Formula, System, Theory, Remark, Result
amorphous In-Ga oxide (In:Ga = 1:2), "Ga atom (bonded to 6 O; 3.65 Å from the defect) at interstitial H (charge -1; as a hydroxyl; nearest metals Ga at 2.4 Å, Ga at 2.6 Å, In at 2.6 Å, Ga at 2.7 Å and In at 3.0 Å)", DFT-r2SCAN, "such values missed their lab check; a learned potential made the glass; metals trap two of the electrons, and in HSE06 such forms are almost never as stable as charge +1; the sign means little, as η is near 1", quadrupole coupling C_Q of ⁷¹Ga 8.1 MHz; field-gradient asymmetry η 0.91
amorphous In-Ga-O with In:Ga = 1:1, "Ga atom (bonded to 4 O; 3.70 Å from the defect) at interstitial H (charge -1; as a hydroxyl; nearest metals Ga at 2.4 Å, In at 2.5 Å, In at 2.6 Å, Ga at 3.1 Å and In at 3.2 Å)", LAK on r2SCAN geometries, "such values missed their lab check; a learned potential made the glass; metals trap two of the electrons, and in HSE06 such forms are almost never as stable as charge +1; includes a lasting rearrangement of the glass", quadrupole coupling C_Q of ⁷¹Ga 16.2 MHz
amorphous In-Ga-O with In:Ga = 1:5, "Ga atom (bonded to 5 O; 3.06 Å from the defect) at interstitial H (charge -1; as a hydroxyl; nearest metals Ga at 2.2 Å, In at 2.6 Å, Ga at 2.8 Å, Ga at 2.8 Å and Ga at 3.1 Å)", DFT-r2SCAN, "such values missed their lab check; a learned potential made the glass; metals trap two of the electrons, and in HSE06 such forms are almost never as stable as charge +1; includes a lasting rearrangement of the glass", quadrupole coupling C_Q of ⁷¹Ga -14.0 MHz; field-gradient asymmetry η 0.77
amorphous Ga2O3, "Ga atom (bonded to 5 O at 1.90 to 2.19 Å), quenched structure 7, no defects", r2SCAN with semicore states, such values missed their lab check; a learned potential made the glass, quadrupole coupling C_Q of ⁷¹Ga 6.4 MHz
amorphous Ga-Zn-O with Ga:Zn = 5:1, "Ga atom (bonded to 5 O; 3.79 Å from the defect) at interstitial H (charge -1; as a hydroxyl; nearest metals Ga at 2.4 Å, Ga at 2.5 Å, Zn at 2.8 Å, Ga at 2.9 Å and Ga at 3.0 Å)", DFT-r2SCAN, such values missed their lab check; a learned potential made the glass; metals trap two of the electrons; includes a lasting rearrangement of the glass, quadrupole coupling C_Q of ⁷¹Ga 18.6 MHz; field-gradient asymmetry η 0.77
amorphous Ga-Zn-O with Ga:Zn = 2:1, "Ga atom (bonded to 4 O at 1.83 to 1.89 Å) (the highest in coupling of 3 such), quenched structure 7, no defects", r2SCAN with semicore states, such values missed their lab check; a learned potential made the glass, quadrupole coupling C_Q of ⁷¹Ga 20.1 MHz
non-crystalline In–Ga–Zn oxide with [In]:[Ga]:[Zn] = 3:2:1, "Ga atom (bonded to 4 O; 3.58 Å from the defect) at interstitial H (charge +1; as a hydroxyl; nearest metals Zn at 2.4 Å, In at 2.6 Å, Zn at 2.8 Å, Ga at 3.2 Å and Ga at 3.4 Å)", DFT-r2SCAN, such values missed their lab check; a learned potential made the glass, quadrupole coupling C_Q of ⁷¹Ga 21.9 MHz; field-gradient asymmetry η 0.31
amorphous Ga-Zn-O with Ga:Zn = 1:1, "Ga atom (bonded to 4 O; to 5 O without the defect; 2.40 Å from the defect) at an O vacancy (charge 0; the missing O was bonded to 3 Ga; nearest metals Ga at 1.6 Å, Ga at 1.7 Å, Ga at 2.4 Å, Zn at 3.0 Å and Zn at 3.4 Å)", HSE06 on r2SCAN geometries, such values missed their lab check; a learned potential made the glass, quadrupole coupling C_Q of ⁷¹Ga 40.2 MHz
non-crystalline In–Ga–Zn oxide with [In]:[Ga]:[Zn] = 1:4:1, "Ga atom (bonded to 4 O; 3.41 Å from the defect) at an O vacancy holding one H (charge -1; as H on metal; the missing O was bonded to 1 In, 1 Ga and 1 Zn; nearest metals Zn at 2.2 Å, Ga at 2.2 Å, In at 2.5 Å, Ga at 2.8 Å and Zn at 3.1 Å)", LAK on r2SCAN geometries, "such values missed their lab check; a learned potential made the glass; it may ionize in a larger cell; metals trap two of the electrons, and in HSE06 such forms are almost never as stable as charge +1", quadrupole coupling C_Q of ⁷¹Ga -16.5 MHz
non-crystalline In–Ga–Zn oxide with [In]:[Ga]:[Zn] = 1:2:1, "Ga atom (bonded to 4 O at 1.82 to 1.87 Å) (the higher in coupling of 2 such), quenched structure 7, no defects", r2SCAN with semicore states, such values missed their lab check; a learned potential made the glass, quadrupole coupling C_Q of ⁷¹Ga 11.2 MHz
amorphous In-Ga-Zn oxide (In:Ga:Zn = 2:3:1), "Ga atom (bonded to 4 O; 3.20 Å from the defect) at interstitial H (charge -1; as a hydroxyl; nearest metals Zn at 2.3 Å, Ga at 2.5 Å, In at 2.7 Å, In at 3.0 Å and Ga at 3.1 Å)", HSE06 on r2SCAN geometries, "such values missed their lab check; a learned potential made the glass; it may ionize in a larger cell; metals trap two of the electrons, and in HSE06 such forms are almost never as stable as charge +1; includes a lasting rearrangement of the glass", quadrupole coupling C_Q of ⁷¹Ga -9.3 MHz
amorphous In-Ga-O with In:Ga = 2:1, "Ga atom (bonded to 4 O; 1.99 Å from the defect) at an O vacancy (charge 0; the missing O was bonded to 2 In and 1 Ga; nearest metals In at 1.7 Å, In at 1.9 Å, Ga at 2.0 Å, In at 3.6 Å and In at 3.8 Å)", DFT-r2SCAN, such values missed their lab check; a learned potential made the glass, quadrupole coupling C_Q of ⁷¹Ga 22.7 MHz; field-gradient asymmetry η 0.57